DFT results

compound & space group & theory & result \\
\hline
rhombohedral Al1 S6 Sc1 Y2 & R3, rhombohedral & r2SCAN+D3(BJ) & static dielectric constant 17.5 \\
trigonal C3 Nb4 Zr2 & P$\bar{3}$m1, trigonal & PET-OMAD-S (machine-learned potential) & shear modulus (Hill average) 56.55 GPa; Young's modulus (Hill average) 152.0 GPa; elastic constant C11 312.5 GPa; elastic constant C12 91.82 GPa; elastic constant C13 91.84 GPa; elastic constant C33 286.2 GPa \\
FeAsO4 & I41md & DFT-PBEsol & calculated band gap 0.00 eV \\
orthorhombic Ga1 O1 & Immm, orthorhombic & SCAN & volume 13.4 Å³/atom \\
rhombohedral Cl6 In1 Tl2 Y1 & R3, rhombohedral & AM05 & formation energy -1.58 eV/atom \\
orthorhombic Bi2 Ca8 N2 Se1 Te1 & Amm2, orthorhombic & DFT-PBEsol & mean electron effective mass 0.29 m_e \\
cubic Ba1 Ge1 Sr1 & F$\bar{4}$3m, cubic & PET-OMAD-S (machine-learned potential) & volume 38.8 Å³/atom \\
tetragonal Cl5 Rb2 Sc1 & P4/mmm, tetragonal & DFT-r2SCAN & volume 32.8 Å³/atom \\